Relaxed structures from a DFT study of Al on Si's site next to P on Si's site in SiC (P63mc)

They can include metastable forms and reference structures, such as a clean host or a free molecule. Learned potentials proposed many of the starting structures, and made any amorphous part.

A periodic cell (AlC80PSi78), relaxed in HSE06:
160
Lattice="-6.1455 10.6444 0 7.6819 -2.6611 -10.0561 -12.2911 -5.3222 0" pbc="T T T"
Si -1.546 2.645 -10.054
Si 3.073 5.32 -10.055
Si -6.161 -0.006 -10.047
Si -3.057 0.001 -10.049
Si -7.68 2.649 -10.05
C -6.146 -5.32 -8.17
C -3.075 -5.322 -8.171
C -7.683 -2.661 -8.171
C -4.61 -2.661 -8.172
C -1.537 -2.662 -8.173
C 1.538 -2.66 -8.172
C 4.61 -2.661 -8.173
C -9.217 0 -8.169
C -6.147 -0.003 -8.169
C -3.073 -0.001 -8.171
C 0.002 0.001 -8.17
C 3.072 0 -8.173
C -10.753 2.662 -8.171
C -7.683 2.662 -8.171
C -4.609 2.66 -8.243
C -1.536 2.664 -8.171
C 1.534 2.663 -8.172
C -6.146 5.322 -8.174
C 0 5.323 -8.171
C -3.07 5.324 -8.086
Si -6.155 1.769 -7.553
Si -3.059 1.771 -7.552
Si -4.611 -6.21 -7.543
Si -6.147 -3.548 -7.541
Si -3.073 -3.548 -7.541
Si 0.005 -3.546 -7.544
Si -7.688 -0.891 -7.538
Si -4.609 -0.892 -7.538
Si -1.531 -0.889 -7.542
Si 1.538 -0.89 -7.543
Si 4.607 -0.891 -7.547
Si -9.224 1.773 -7.54
Si 0 1.774 -7.541
Si 3.069 1.772 -7.545
Si -7.682 4.44 -7.543
Si -1.543 4.445 -7.532
Si 1.531 4.437 -7.542
Si -4.598 4.458 -7.544
Si -3.071 7.09 -7.533
Si -0.004 7.096 -7.544
C -7.685 -6.209 -5.654
C -9.221 -3.548 -5.653
C -6.146 -3.546 -5.65
C -3.074 -3.547 -5.65
C -4.61 -0.889 -5.65
C -1.537 -0.886 -5.653
C -6.141 1.779 -5.667
C -3.081 1.781 -5.665
C -0.003 1.774 -5.651
C -10.756 4.435 -5.652
C -7.686 4.437 -5.653
C -4.62 4.424 -5.652
C -6.143 7.095 -5.653
C -10.754 -0.886 -5.65
C -7.683 -0.887 -5.649
C 1.535 -0.885 -5.648
C -12.292 1.775 -5.648
C -9.219 1.775 -5.648
C -1.528 4.432 -5.639
C -3.073 7.106 -5.637
Si -6.149 -5.323 -5.042
Si -7.685 -2.664 -5.029
Si -4.609 -2.663 -5.017
Si -1.533 -2.662 -5.031
Si -12.29 -0.001 -5.026
Si -9.219 -0.001 -5.026
Si -6.144 0.002 -5.033
Si -3.073 0.003 -5.033
Si 0 0 -5.028
Si 3.072 0 -5.03
Si -13.828 2.663 -5.026
Si -10.757 2.662 -5.028
Si -7.681 2.664 -5.033
Si -4.611 2.662 -5.026
Si -1.536 2.664 -5.029
Si 1.534 2.661 -5.03
Si -9.22 5.324 -5.029
Si -6.148 5.321 -5.029
Si -3.072 5.322 -5.038
Si -4.608 7.985 -5.025
C -6.146 0.006 -3.155
C -3.072 0.005 -3.154
C -12.296 5.318 -3.159
C -7.677 7.981 -3.152
C -9.216 -5.323 -3.137
C -10.757 -2.662 -3.144
C -7.687 -2.668 -3.145
C -4.611 -2.664 -3.127
C -12.29 0.001 -3.14
C -9.218 -0.001 -3.14
C 0.001 -0.001 -3.141
C -13.824 2.662 -3.134
C -10.757 2.663 -3.134
C -7.681 2.661 -3.148
C -4.61 2.66 -3.144
C -1.539 2.659 -3.144
C -9.221 5.321 -3.143
C -6.148 5.322 -3.143
C -3.075 5.322 -3.146
C -4.609 7.984 -3.14
Si -10.755 -4.435 -2.515
Si -7.672 -4.44 -2.529
Si -12.293 -1.775 -2.515
Si -9.221 -1.778 -2.513
Si -6.156 -1.765 -2.506
Si -3.059 -1.768 -2.507
Si -13.828 0.884 -2.516
Si -10.755 0.886 -2.513
Si -7.679 0.888 -2.513
Si -4.607 0.884 -2.515
Si -1.537 0.887 -2.512
Si -15.365 3.545 -2.513
Si -9.213 3.548 -2.513
Si -6.145 3.548 -2.514
Si -3.073 3.548 -2.515
Si -12.292 3.555 -2.524
Si -10.766 6.195 -2.518
Si -7.685 6.213 -2.516
Si -4.611 6.209 -2.515
Si -6.145 8.868 -2.511
C -6.22 -1.728 -0.656
C -9.143 8.908 -0.656
C -10.737 -4.434 -0.623
C -12.292 -1.77 -0.623
C -9.231 -1.787 -0.622
C -13.825 0.892 -0.623
C -10.761 0.895 -0.622
C -7.686 0.899 -0.623
C -4.606 0.886 -0.625
C -1.523 0.901 -0.621
C -15.36 3.545 -0.62
C -9.209 3.539 -0.621
C -6.145 3.549 -0.624
C -12.302 3.592 -0.598
C -3.072 3.551 -0.623
C -10.815 6.09 -0.63
C -13.768 6.174 -0.604
C -7.7 6.212 -0.625
C -4.613 6.209 -0.623
C -6.127 8.868 -0.62
Si -13.826 -2.657 -0.001
Si -10.761 -2.66 0.001
Si -7.67 -2.638 -0.002
Si -12.292 -0.001 0
Si -9.215 0 -0.003
Si -6.152 -0.002 -0.009
Si -3.061 -0.007 -0.01
Si -7.677 2.659 0.001
Si -4.609 2.658 -0.004
Si -18.432 5.32 -0.002
P -12.279 5.311 -0.011
Si -6.156 5.323 -0.002
Si -3.077 5.322 -0.001
Al -10.759 7.997 -0.003
Si -7.682 7.998 -0.007

A periodic cell (AlC80PSi78), relaxed in DD-r2SCAN (15.1% exact exchange):
160
Lattice="-6.1389 10.6328 0 7.6736 -2.6582 -10.0475 -12.2777 -5.3164 0" pbc="T T T"
Si -3.075 -5.315 -10.046
Si -4.605 -2.659 -10.046
Si -6.154 -0.005 -10.037
Si -3.053 0.001 -10.04
Si 0.004 -0.002 -10.046
Si -7.672 2.646 -10.04
Si -1.544 2.642 -10.045
Si 3.069 5.314 -10.045
C -6.139 -5.314 -8.163
C -3.071 -5.316 -8.163
C -7.675 -2.658 -8.164
C -4.605 -2.658 -8.164
C -1.535 -2.659 -8.165
C 1.537 -2.657 -8.164
C 4.605 -2.658 -8.165
C -9.207 0 -8.161
C -6.14 -0.003 -8.161
C -3.069 -0.001 -8.163
C 0.002 0.001 -8.163
C 3.069 0 -8.166
C -10.742 2.659 -8.164
C -7.674 2.659 -8.164
C -4.603 2.657 -8.233
C -1.534 2.661 -8.164
C 1.532 2.66 -8.165
C -6.139 5.317 -8.166
C 0 5.318 -8.163
C -3.067 5.318 -8.081
Si -4.606 -6.203 -7.536
Si -6.14 -3.544 -7.534
Si -3.07 -3.544 -7.533
Si 0.005 -3.541 -7.537
Si -7.679 -0.89 -7.53
Si -4.604 -0.891 -7.531
Si -1.529 -0.888 -7.534
Si 1.536 -0.889 -7.535
Si 4.602 -0.89 -7.54
Si -9.214 1.771 -7.533
Si -6.149 1.767 -7.545
Si -3.055 1.769 -7.544
Si 0 1.773 -7.534
Si 3.066 1.771 -7.537
Si -7.674 4.435 -7.536
Si -1.542 4.441 -7.525
Si 1.529 4.433 -7.535
Si -4.592 4.454 -7.537
Si -3.068 7.081 -7.526
Si -0.004 7.088 -7.537
C -6.134 1.777 -5.661
C -3.077 1.779 -5.659
C -7.676 -6.202 -5.648
C -9.211 -3.544 -5.647
C -6.14 -3.542 -5.645
C -3.071 -3.543 -5.644
C -10.742 -0.885 -5.644
C -7.674 -0.886 -5.643
C -4.604 -0.888 -5.645
C -1.535 -0.885 -5.647
C 1.534 -0.884 -5.643
C -12.278 1.773 -5.642
C -9.209 1.773 -5.643
C -0.002 1.772 -5.645
C -10.745 4.43 -5.646
C -7.677 4.432 -5.648
C -4.614 4.42 -5.646
C -1.526 4.427 -5.633
C -6.137 7.088 -5.648
C -3.069 7.098 -5.631
Si -6.142 -5.317 -5.037
Si -7.676 -2.661 -5.024
Si -4.604 -2.66 -5.012
Si -1.532 -2.659 -5.025
Si -12.276 -0.001 -5.021
Si -9.209 -0.001 -5.021
Si -6.137 0.002 -5.027
Si -3.07 0.003 -5.027
Si 0 0.001 -5.023
Si 3.069 0 -5.026
Si -13.813 2.66 -5.022
Si -10.746 2.659 -5.023
Si -7.673 2.661 -5.028
Si -4.606 2.66 -5.021
Si -1.534 2.661 -5.024
Si 1.533 2.659 -5.025
Si -9.21 5.318 -5.024
Si -6.141 5.316 -5.024
Si -3.069 5.316 -5.031
Si -4.603 7.976 -5.02
C -6.139 0.006 -3.151
C -3.068 0.005 -3.151
C -12.282 5.312 -3.156
C -9.205 -5.317 -3.134
C -10.746 -2.659 -3.141
C -7.678 -2.664 -3.142
C -4.605 -2.662 -3.124
C -12.277 0.001 -3.136
C -9.209 -0.001 -3.137
C 0.001 -0.001 -3.138
C -13.809 2.66 -3.131
C -10.745 2.661 -3.132
C -7.672 2.658 -3.145
C -4.605 2.657 -3.141
C -1.537 2.657 -3.141
C -9.211 5.316 -3.14
C -6.141 5.317 -3.14
C -3.071 5.316 -3.142
C -7.669 7.973 -3.149
C -4.604 7.975 -3.137
Si -10.743 -4.43 -2.512
Si -7.664 -4.435 -2.527
Si -12.28 -1.773 -2.512
Si -9.211 -1.776 -2.51
Si -6.149 -1.763 -2.502
Si -3.056 -1.766 -2.503
Si -13.813 0.884 -2.513
Si -10.743 0.885 -2.51
Si -7.671 0.887 -2.51
Si -4.602 0.884 -2.512
Si -1.535 0.886 -2.509
Si -15.348 3.541 -2.51
Si -9.203 3.544 -2.51
Si -6.138 3.545 -2.512
Si -3.07 3.544 -2.512
Si -12.279 3.551 -2.522
Si -10.754 6.188 -2.515
Si -7.677 6.206 -2.513
Si -4.605 6.202 -2.512
Si -6.138 8.859 -2.508
C -6.212 -1.726 -0.654
C -9.134 8.898 -0.655
C -10.725 -4.429 -0.622
C -12.279 -1.768 -0.622
C -9.22 -1.784 -0.621
C -13.81 0.892 -0.622
C -10.749 0.894 -0.621
C -7.678 0.899 -0.621
C -4.601 0.886 -0.624
C -1.522 0.9 -0.62
C -15.344 3.541 -0.619
C -9.199 3.535 -0.62
C -6.138 3.546 -0.623
C -3.068 3.547 -0.622
C -12.289 3.587 -0.598
C -10.802 6.085 -0.629
C -13.755 6.169 -0.604
C -7.691 6.205 -0.624
C -4.608 6.202 -0.621
C -6.121 8.859 -0.619
Si -13.811 -2.654 0
Si -7.661 -2.634 -0.001
Si -9.205 0 -0.002
Si -6.145 -0.002 -0.008
Si -3.057 -0.007 -0.009
Si -4.604 2.655 -0.003
Si -18.412 5.315 -0.002
P -12.265 5.306 -0.01
Si -6.149 5.318 -0.001
Si -3.074 5.316 0
Al -10.747 7.989 -0.002
Si -7.674 7.989 -0.007

A periodic cell (AlC80PSi78), relaxed in r2SCAN:
160
Lattice="-6.1557 10.662 0 7.6947 -2.6655 -10.0772 -12.3115 -5.331 0" pbc="T T T"
Si -3.083 -5.33 -10.075
Si -4.618 -2.666 -10.076
Si -6.171 -0.005 -10.067
Si -3.061 0.001 -10.069
Si 0.004 -0.002 -10.076
Si -1.548 2.649 -10.074
Si -7.693 2.653 -10.069
Si 3.078 5.329 -10.075
C -4.616 2.665 -8.256
C -6.156 -5.329 -8.187
C -3.079 -5.331 -8.188
C -7.696 -2.665 -8.188
C -4.617 -2.665 -8.188
C -1.539 -2.666 -8.189
C 1.541 -2.665 -8.189
C 4.618 -2.666 -8.189
C -9.233 0 -8.186
C -6.157 -0.003 -8.186
C -3.077 -0.001 -8.188
C 0.002 0.001 -8.187
C 3.078 0 -8.19
C -10.771 2.666 -8.188
C -7.695 2.666 -8.188
C -1.538 2.668 -8.188
C 1.537 2.667 -8.189
C -6.156 5.331 -8.19
C 0 5.332 -8.188
C -3.075 5.333 -8.105
Si -4.618 -6.22 -7.558
Si -6.157 -3.554 -7.556
Si -3.078 -3.554 -7.556
Si 0.005 -3.551 -7.559
Si -7.701 -0.892 -7.553
Si -4.616 -0.893 -7.553
Si -1.533 -0.891 -7.556
Si 1.541 -0.892 -7.558
Si 4.615 -0.893 -7.562
Si -9.239 1.776 -7.555
Si -6.166 1.772 -7.567
Si -3.064 1.774 -7.566
Si 0 1.777 -7.556
Si 3.074 1.775 -7.56
Si -7.695 4.448 -7.558
Si 1.533 4.445 -7.557
Si -4.604 4.467 -7.559
Si -0.004 7.108 -7.559
Si -1.547 4.453 -7.547
Si -3.076 7.101 -7.549
C -7.697 -6.219 -5.665
C -9.237 -3.554 -5.664
C -6.156 -3.552 -5.662
C -3.079 -3.553 -5.661
C -10.772 -0.888 -5.661
C -7.695 -0.889 -5.66
C -4.617 -0.89 -5.661
C -1.539 -0.887 -5.664
C 1.538 -0.887 -5.66
C -12.312 1.778 -5.659
C -9.235 1.778 -5.66
C -6.151 1.781 -5.678
C -3.085 1.783 -5.676
C -0.002 1.777 -5.662
C -10.774 4.442 -5.663
C -7.698 4.444 -5.664
C -4.627 4.432 -5.663
C -1.53 4.439 -5.65
C -6.154 7.107 -5.664
C -3.078 7.118 -5.648
Si -6.159 -5.332 -5.052
Si -7.698 -2.668 -5.039
Si -4.617 -2.667 -5.027
Si -1.536 -2.666 -5.04
Si -12.31 -0.001 -5.035
Si -9.234 -0.001 -5.036
Si -6.154 0.002 -5.042
Si -3.078 0.003 -5.042
Si 0 0.001 -5.037
Si 3.077 0 -5.04
Si -13.851 2.668 -5.036
Si -10.775 2.667 -5.038
Si -7.694 2.669 -5.043
Si -4.619 2.667 -5.036
Si -1.538 2.668 -5.038
Si 1.537 2.666 -5.04
Si -9.236 5.333 -5.039
Si -6.158 5.33 -5.039
Si -3.077 5.331 -5.046
Si -4.615 7.998 -5.035
C -10.775 -2.667 -3.15
C -7.699 -2.672 -3.151
C -6.156 0.006 -3.161
C -3.077 0.005 -3.16
C -7.693 2.666 -3.154
C -4.617 2.665 -3.15
C -1.541 2.664 -3.15
C -12.316 5.327 -3.165
C -3.08 5.331 -3.151
C -7.69 7.995 -3.158
C -9.231 -5.332 -3.144
C -4.618 -2.669 -3.133
C -12.31 0.001 -3.146
C -9.234 -0.001 -3.146
C 0.001 -0.001 -3.148
C -13.847 2.667 -3.141
C -10.774 2.668 -3.141
C -9.236 5.33 -3.149
C -6.158 5.331 -3.149
C -4.616 7.997 -3.146
Si -10.772 -4.442 -2.52
Si -7.685 -4.447 -2.535
Si -12.313 -1.778 -2.519
Si -9.236 -1.781 -2.518
Si -6.166 -1.768 -2.51
Si -3.064 -1.771 -2.51
Si -13.851 0.886 -2.521
Si -10.773 0.887 -2.517
Si -7.692 0.89 -2.517
Si -4.615 0.886 -2.52
Si -1.539 0.889 -2.516
Si -15.39 3.551 -2.517
Si -12.313 3.561 -2.53
Si -9.228 3.554 -2.518
Si -6.155 3.554 -2.519
Si -3.078 3.554 -2.52
Si -10.784 6.205 -2.522
Si -7.698 6.223 -2.521
Si -4.618 6.219 -2.519
Si -6.155 8.883 -2.515
C -6.229 -1.731 -0.656
C -9.16 8.922 -0.656
C -10.755 -4.441 -0.624
C -12.312 -1.773 -0.624
C -9.246 -1.789 -0.623
C -13.848 0.894 -0.624
C -10.779 0.896 -0.623
C -7.699 0.901 -0.623
C -4.613 0.888 -0.626
C -1.526 0.903 -0.622
C -9.224 3.545 -0.622
C -15.386 3.551 -0.621
C -12.322 3.596 -0.6
C -6.155 3.555 -0.625
C -3.077 3.557 -0.624
C -10.831 6.103 -0.631
C -13.793 6.187 -0.606
C -7.713 6.223 -0.626
C -4.621 6.219 -0.623
C -6.138 8.883 -0.621
Si -13.849 -2.661 0
Si -7.682 -2.641 -0.001
Si -9.23 0 -0.001
Si -6.162 -0.002 -0.008
Si -3.066 -0.008 -0.009
Si -4.616 2.662 -0.003
Si -18.462 5.329 -0.001
P -12.298 5.321 -0.01
Si -6.166 5.332 -0.001
Si -3.083 5.331 0
Al -10.777 8.011 -0.002
Si -7.696 8.011 -0.007

A periodic cell (AlC160PSi158), relaxed in r2SCAN:
320
Lattice="-6.1557 -10.662 10.0772 6.1557 10.662 10.0772 -12.3115 5.331 10.0772" pbc="T T T"
C 0.001 0 1.888
Si -1.538 -0.891 2.517
Si 0.001 1.775 2.519
C -3.077 -3.555 4.416
C -1.539 -0.887 4.415
C -3.078 1.778 4.415
C 0 1.777 4.416
Si -1.538 -2.664 5.042
Si -3.077 0 5.038
Si 0 -0.001 5.037
Si -4.617 2.665 5.039
Si -1.539 2.665 5.038
Si 1.539 2.666 5.036
Si 3.076 5.329 5.037
C -3.079 -5.33 6.927
C -4.618 -2.665 6.928
C -1.541 -2.664 6.931
C -6.154 0 6.926
C -3.077 0 6.927
C 0 0 6.928
C -7.695 2.666 6.927
C -4.616 2.666 6.927
C -1.537 2.665 6.928
C -0.002 5.33 6.926
C 3.074 5.325 6.925
Si -4.617 -4.442 7.558
Si -6.157 -1.776 7.558
Si -3.079 -1.777 7.56
Si -7.693 0.887 7.56
Si -4.616 0.888 7.558
Si -1.539 0.888 7.558
Si -6.156 3.554 7.558
Si -3.077 3.554 7.558
Si 0.001 3.555 7.556
Si -1.541 6.219 7.558
Si 1.537 6.216 7.559
C -6.156 -7.107 9.452
C -7.695 -4.442 9.453
C -4.617 -4.442 9.453
C -6.161 -1.777 9.453
C -3.08 -1.776 9.455
C -7.676 0.887 9.454
C -4.61 0.889 9.453
C -1.537 0.888 9.453
C -9.226 3.569 9.453
C -6.151 3.556 9.452
C -3.072 3.554 9.453
C 0.015 3.553 9.452
C -4.617 6.22 9.453
C -1.543 6.218 9.453
C 1.527 6.204 9.454
C 3.068 8.903 9.454
Si -4.617 -7.997 10.075
Si -6.156 -5.33 10.076
Si -3.078 -5.33 10.077
Si -7.705 -2.663 10.076
Si -4.621 -2.665 10.077
Si -1.542 -2.666 10.078
Si -9.234 0.015 10.07
Si -6.15 0.002 10.077
Si -3.077 0 10.078
Si -0.006 -0.003 10.079
Si -10.763 2.659 10.068
Si -7.694 2.666 10.074
Si -4.614 2.666 10.077
Si -1.534 2.664 10.077
Si -9.23 5.335 10.076
Si -6.156 5.332 10.076
Si -3.08 5.331 10.078
Si -0.006 5.332 10.079
Si 3.09 5.356 10.077
Si -1.54 7.996 10.077
Si 1.542 7.995 10.075
Si 4.606 7.998 10.069
C -7.694 -7.997 11.966
C -4.617 -7.996 11.964
C -9.232 -5.332 11.967
C -6.156 -5.331 11.965
C -3.078 -5.331 11.966
C -10.772 -2.665 11.966
C -7.696 -2.664 11.965
C -4.618 -2.665 11.966
C -1.539 -2.666 11.967
C -9.233 0 11.966
C -6.154 0 11.967
C -3.078 0 11.966
C -0.001 0 11.965
C -10.772 2.665 11.965
C -7.694 2.666 11.965
C -4.616 2.666 11.966
C -1.538 2.666 11.965
C 1.539 2.666 11.965
C -9.233 5.332 11.965
C -6.156 5.331 11.966
C -3.079 5.331 11.967
C -0.002 5.33 11.966
C 3.078 5.331 11.965
C -7.695 7.998 11.966
C -4.617 7.997 11.966
C -1.539 7.996 11.965
C 1.539 7.995 11.965
C 4.617 7.997 11.965
C 3.077 10.664 11.966
Si -9.233 -8.885 12.597
Si -7.693 -6.221 12.597
Si -4.618 -6.22 12.595
Si -9.232 -3.553 12.597
Si -6.157 -3.553 12.596
Si -3.08 -3.554 12.598
Si -10.779 -0.878 12.607
Si -7.698 -0.885 12.596
Si -4.618 -0.888 12.598
Si -1.541 -0.889 12.598
Si -12.31 1.77 12.605
Si -9.236 1.776 12.595
Si -6.157 1.777 12.596
Si -3.079 1.777 12.597
Si -0.004 1.776 12.599
Si -10.772 4.439 12.594
Si -7.696 4.442 12.595
Si -4.618 4.443 12.597
Si -1.54 4.443 12.598
Si 1.54 4.448 12.596
Si -9.235 7.107 12.593
Si -6.156 7.108 12.595
Si -3.078 7.109 12.597
Si 0 7.109 12.597
Si 3.082 7.112 12.596
Si -4.618 9.774 12.599
Si -1.538 9.773 12.596
Si 1.54 9.773 12.596
C -10.774 -6.218 14.492
C -7.695 -6.22 14.492
C -4.619 -6.221 14.49
C -9.234 -3.555 14.492
C -6.156 -3.554 14.492
C -3.079 -3.555 14.493
C -12.318 -3.549 14.481
C -13.859 -0.9 14.492
C -10.763 -0.893 14.504
C -7.693 -0.889 14.492
C -4.616 -0.889 14.493
C -1.539 -0.887 14.49
C -12.312 1.787 14.505
C -9.234 1.777 14.494
C -6.156 1.777 14.492
C -3.078 1.778 14.492
C 0 1.778 14.491
C -10.772 4.444 14.493
C -7.695 4.443 14.493
C -4.619 4.444 14.494
C -1.541 4.443 14.492
C 1.536 4.443 14.49
C -9.236 7.107 14.489
C -6.156 7.108 14.49
C -3.079 7.108 14.492
C 0 7.108 14.492
C -7.694 9.775 14.492
C -4.618 9.774 14.494
C -1.538 9.773 14.489
C 1.54 9.773 14.491
C 0 12.439 14.492
Si -12.313 -5.33 15.113
Si -9.234 -5.331 15.116
Si -6.157 -5.331 15.114
Si -13.852 -2.664 15.119
Si -10.771 -2.663 15.116
Si -7.695 -2.665 15.115
Si -4.617 -2.666 15.117
Si -1.539 -2.664 15.116
Si -12.31 0 15.108
Si -9.231 -0.001 15.119
Si -6.155 -0.001 15.116
Si -3.078 0.001 15.116
Si -0.001 0 15.117
Si -10.773 2.666 15.119
Si -7.696 2.664 15.114
Si -4.618 2.666 15.116
Si -1.54 2.666 15.116
Si 1.539 2.668 15.112
Si -9.234 5.331 15.113
Si -6.158 5.332 15.115
Si -3.079 5.332 15.116
Si -0.002 5.332 15.115
Si 3.076 5.329 15.116
Si -7.697 7.996 15.102
Si -4.617 7.998 15.116
Si -1.539 7.997 15.116
Si 1.54 7.996 15.116
Si -6.156 10.661 15.128
Si -3.076 10.661 15.115
Si 0.001 10.661 15.115
C -12.312 -5.329 17.001
C -9.235 -5.331 17.004
C -13.85 -2.666 17.004
C -10.774 -2.668 17.005
C -7.695 -2.666 17.004
C -4.617 -2.668 17.006
C -1.54 -2.66 16.997
C -12.313 0 17.002
C -9.232 0.001 17.008
C -6.156 0 17.005
C -3.079 0.003 17.004
C 0 0.002 17.003
C -10.771 2.667 17.009
C -7.695 2.666 17.005
C -4.619 2.668 17.005
C -1.539 2.666 17.004
C 1.54 2.666 17
C -9.233 5.332 17.01
C -6.159 5.335 17.011
C -3.078 5.331 17.004
C 0 5.332 17.004
C -10.77 7.996 17.01
C -7.7 7.993 16.988
C -4.62 7.996 17.006
C -1.541 7.997 17.005
C -6.158 10.659 17.022
C -3.073 10.66 16.996
C -4.617 13.332 16.997
Si -13.851 -4.442 17.636
Si -10.773 -4.443 17.636
Si -15.389 -1.776 17.635
Si -12.312 -1.776 17.635
Si -9.234 -1.777 17.635
Si -6.156 -1.778 17.636
Si -3.077 -1.774 17.638
Si -13.851 0.889 17.635
Si -10.773 0.888 17.634
Si -7.694 0.888 17.637
Si -4.618 0.89 17.636
Si -1.539 0.888 17.636
Si -12.313 3.553 17.636
Si -9.233 3.552 17.635
Si -6.158 3.555 17.634
Si -3.077 3.554 17.635
Si 0 3.554 17.634
Si -10.775 6.218 17.634
Si -7.698 6.228 17.622
Si -4.614 6.219 17.637
Si -1.539 6.221 17.635
Si -9.224 8.882 17.619
Si -6.168 8.871 17.632
Si -3.082 8.889 17.634
Si -7.706 11.561 17.646
Si -4.604 11.557 17.646
Si -3.079 14.218 17.636
C -16.928 -4.44 19.529
C -13.848 -4.437 19.53
C -15.389 -1.776 19.53
C -12.31 -1.774 19.53
C -9.234 -1.777 19.53
C -6.157 -1.779 19.531
C -13.851 0.889 19.53
C -10.772 0.891 19.53
C -7.695 0.89 19.532
C -4.623 0.898 19.53
C -1.539 0.889 19.53
C -12.312 3.554 19.532
C -9.23 3.56 19.531
C -6.165 3.565 19.53
C -3.076 3.55 19.531
C -10.776 6.217 19.531
C -4.607 6.205 19.533
C -6.215 8.767 19.523
C -9.178 8.852 19.548
C -3.097 8.887 19.529
C -7.77 11.598 19.5
C -4.544 11.587 19.499
C -6.155 14.215 19.528
C -7.709 6.262 19.552
P -7.683 7.987 20.144
Si -13.849 -2.663 20.153
Si -10.773 -2.665 20.154
Si -12.311 0.002 20.154
Si -9.234 0 20.155
Si -6.155 0 20.154
Si -3.083 0.008 20.154
Si -10.774 2.666 20.155
Si -7.695 2.664 20.157
Si -4.619 2.671 20.155
Si -1.537 2.663 20.154
Si -9.252 5.326 20.164
Si -6.143 5.333 20.162
Si -3.07 5.323 20.156
Si -10.772 7.984 20.162
Si -4.625 7.978 20.158
Al -6.161 10.678 20.153
Si -6.155 15.988 20.152
C -12.311 0 22.043
C -9.234 -0.001 22.043
C -6.156 0 22.042
C -10.773 2.665 22.043
C -7.695 2.665 22.043
C -4.618 2.667 22.043
C -9.236 5.328 22.044
C -6.156 5.33 22.043
C -7.694 7.995 21.977
C -6.153 10.663 22.126
Si -13.85 -0.887 22.674
Si -12.313 1.775 22.677
Si -9.234 1.775 22.676
Si -6.155 1.775 22.675
Si -10.778 4.439 22.677
Si -7.695 4.438 22.676
Si -4.613 4.44 22.676
Si -9.244 7.102 22.665
Si -6.141 7.104 22.666
Si -7.682 9.798 22.673
C -12.312 1.775 24.572
C -9.234 1.777 24.568
C -10.773 4.444 24.567
C -7.695 4.442 24.567
C -9.228 7.111 24.556
Si -10.773 2.666 25.194
Si -7.695 2.663 25.195
Si -9.233 5.331 25.19
C -9.233 5.335 27.077
Si -12.311 3.552 27.712
Si -10.773 6.22 27.712
